* Si(001)-2×1 with adsorbed H on all spectator sites, band of the Ge-Si stretch of SiH3 bonded to Ge (one mode per cell) at the reacting site after the step SiH3Cl(g) → SiH3* + Cl* (at the two atoms of one dimer (bare Ge and bare Ge)), 2.4 nm² surface cell: r2SCAN+rVV10 (remark: the product may have lower forms) ω_harm 351 cm^-1, harmonic wavenumber after deuteration (H → D) 340 cm^-1
* amorphous Ga-Zn-O with Ga:Zn = 1:1, O atom (bonded to 2 Ga and 2 Zn; to 2 Ga and 1 Zn without the defect; 3.12 Å from the defect) at an O vacancy (charge +2; the missing O was bonded to 1 Ga and 2 Zn; nearest metals Zn at 2.5 Å, Zn at 2.5 Å, Ga at 2.8 Å, Ga at 3.1 Å and Ga at 3.4 Å): r²SCAN (remark: such values missed their lab check; a learned potential made the glass; includes a lasting rearrangement of the glass) C_Q (e²qQ/h) of ¹⁷O -2.69 MHz, asymmetry η_Q of the quadrupole coupling tensor 0.73
* amorphous Ga-Zn oxide (Ga:Zn = 1:5), Zn atom (bonded to 4 O; 3.84 Å from the defect) (the higher in coupling of 2 such) at an O vacancy holding one H (charge -1; as H on metal; the missing O was bonded to 1 Ga and 2 Zn; nearest metals Ga at 1.5 Å, Zn at 1.5 Å, Zn at 1.9 Å, Zn at 3.1 Å and Zn at 3.2 Å): HSE06 on r2SCAN geometries (remark: such values missed their lab check; a learned potential made the glass; it may ionize in a larger cell; metals trap two of the electrons, and in HSE06 such forms are almost never as stable as charge +1) ⁶⁷Zn NQCC (C_Q) 32.2 MHz
* SiH2(NEt2)2 adsorbed on bare Pd(111), coverage 0.61 per nm², reacted: split into SiC8H21N2 (on Pd) and H (on Pd), 1 Si-H bond opened: r2SCAN+rVV10 (remark: this method missed its lab check; other products may be lower) ΔE_ads, reactive, from the gas phase (exothermic < 0) -3.94 eV